Calculations on tetragonal NiRhPtAl [I-4m2] with r²SCAN yield a magnetisation μ0M of 0.32 T and a spin polarization at EF of -51 %.

Calculations on Ra3Ti2S7 [I4/mmm] with r2SCAN+rVV10 yield an average Ra Bader charge of 1.54 e, an average Ti Bader charge of 1.88 e and an average S Bader charge of -1.20 e.

Calculations on BaGaNbO5 [C2/c] with r²SCAN yield an average volume of barium atoms by Bader partitioning of 23.4 Å^3, an average volume of gallium atoms by Bader partitioning of 9.2 Å^3, an average volume of niobium atoms by Bader partitioning of 8.9 Å^3 and an average volume of oxygen atoms by Bader partitioning of 14.9 Å^3.

Calculations on Zr9O2N4 [P-3c1] with r²SCAN yield a volume-normalised absorption cross-section of a small spherical particle in water over 400–700 nm of 17 μm²/μm³ and a volume-normalised absorption cross-section of a small spherical particle in water over 700–1350 nm of 5.8 μm²/μm³.

Calculations on hexagonal Zr5CoSb3 [P6_3/mcm] with r²SCAN yield a B0 of 122 GPa.

Calculations on monoclinic PON3H6 [P2_1/c] with r2SCAN+SOC yield a r2SCAN+SOC band gap of 5.43 eV.

With r²SCAN, we obtain for hexagonal Nb2Ni3Al [P6_3/mmc] a shortest Ni–Ni bond length of 2.38 Å, a minimum nickel–aluminum bond distance d_min of 2.42 Å and a minimum niobium–nickel bond distance d_min of 2.80 Å.

Calculations on triclinic Rb3LiTi7O16 [P1] with r²SCAN yield an electron effective mass of 2.60 m_e.

With r²SCAN, we obtain for monoclinic Ti2Cr4Al3C3 [C2/c] a d ln μ/d ln V of the magnetic moment μ of 2.48 and a bulk modulus B of 156 GPa.

With r²SCAN, we obtain for BaLaPt2 [P4/mmm] an unscreened free-electron (Drude) plasma energy of 4.50 eV, a lowest principal unscreened plasma frequency of 3.78 eV, a lowest volume plasmon energy Ep of 11.24 eV, a solar absorptance of an opaque sample of 51 %, a luminous transmittance of a 10 nm thick film of 25 % and a spectral width of the indefinite-permittivity range of 0.00 eV.

With r2SCAN+U, we obtain for orthorhombic MnCr2VO8 [Cmmm] an average interband contribution to Im(ε) in the 800–2500 nm range of 4.7.

Calculations on monoclinic Bi4B6O15 [C2/c] with r²SCAN yield an average Bi Bader charge of 2.05 e, an average B Bader charge of 2.43 e and an average O Bader charge of -1.52 e.